Calculated properties

AlN (aluminum nitride), germanium–vacancy defect pair (Ge_{Al}–Vac_{Al}), charge 0, spin 1, about C1 symmetry, nucleus: Al with 4 N at 1.87 to 1.89 Å, 1.87 Å from the atom with the most spin, the lower in isotropic coupling's size of 2 such
functional: HSE06
remark: the isotropic part lacks core polarization
isotropic ²⁷Al hyperfine coupling a: -13.7 MHz
axial ²⁷Al hyperfine coupling b (A∥ = a + 2b): 0.64 MHz